Computed values

[LAK on r²SCAN geometries] low-density amorphous InGaZnO4 (5.24 g/cm³), Zn atom (bonded to 4 O; 3.59 Å from the defect) at an O vacancy (charge 0; the missing O was bonded to 2 In and 1 Zn; nearest metals In at 1.6 Å, In at 1.7 Å, Zn at 2.2 Å, Ga at 3.2 Å and Zn at 3.3 Å) (remark: such values missed their lab check; a learned potential made the glass): quadrupole coupling C_Q of ⁶⁷Zn = 25.0 MHz